* Sn3O4 (space group P2_1/c, no. 14): LDA volume 15.6 Å³/atom
* Li2PbGeS4 (space group I-42m, no. 121): vdW-DF3-opt2 volume 20.8 Å³/atom
* Sn3Ge3Pb2 (space group R3m): HSE06 volume 31.9 Å³/atom
* CaLa2Ir (space group R3m, no. 160), at 6 GPa: PET-OMat-S (machine-learned potential) volume 31.0 Å³/atom
* CdZn5SSe5 (space group Pm, no. 6): LDA volume 22.5 Å³/atom
* CdN6 (space group C2), -2.4% uniaxial strain along [100]: PBEsol volume 14.4 Å³/atom
* RhLiCu4 (space group F-43m): HSE06 volume 12.9 Å³/atom
* RbAgSiF6 (space group P312, no. 149): PET-MAD-S 1.6 (machine-learned potential) volume 17.2 Å³/atom